DFT results

formula  space group  theory  B0 [GPa]
Cu4Br3Cl  P-43m  GFN1-xTB (tight binding)  53
rock salt ZrP  -  PBEsol  148
Ti₂MoCN₂  I4mm  PBEsol  304
Ti₂InGe  P6₃/mmc  r2SCAN  92